Calculated properties

1. In2Mg [#140]: HSE06 (remark: without LO-TO splitting) highest optical phonon frequency at Γ 289 cm⁻¹
2. Hf2SnSe6 [#164]: rVV10 (remark: without LO-TO splitting) highest optical phonon frequency at Γ 244 cm⁻¹
3. LaAg2Al2 [#139], +2% uniaxial strain along [110]: HSE06 (remark: without LO-TO splitting) highest optical phonon frequency at Γ 339 cm⁻¹
4. CoSn2 [#225]: MACE-MPA-0 (machine-learned potential) (remark: without LO-TO splitting) highest optical phonon frequency at Γ 187 cm⁻¹
5. K2NaLiSSe [#25]: r²SCAN+D3(BJ) (remark: without LO-TO splitting) highest optical phonon frequency at Γ 311 cm⁻¹
6. Cs2SrMg2S4 [C2/m]: SevenNet-l3i5 (machine-learned potential) (remark: without LO-TO splitting) highest optical phonon frequency at Γ 371 cm⁻¹
7. Sn4Ge7Si [#156]: MACE-MPA-0 (machine-learned potential) (remark: without LO-TO splitting) highest optical phonon frequency at Γ 318 cm⁻¹
8. LiInTe2 [#164], at 2 GPa: HSE06 (remark: without LO-TO splitting) highest optical phonon frequency at Γ 267 cm⁻¹